formula	symmetry	functional	remark	energy of mixing from Cu3VTe4 and Ag3VTe4 in the P-43m structure [meV/atom]
CuAg2VTe4	P-42m	DFT (LDA)	doubtful: the cell and its end members may not have kept one structure	-5.529